Within rSCAN, Br substituting for S (site 1 of 4) in TaMo3S8 [Pmm2] (1 in 16) (remark: doubtful) is found to have an average DOS within approximately ±0.4 eV of the Fermi level of 0.134 states/eV per atom.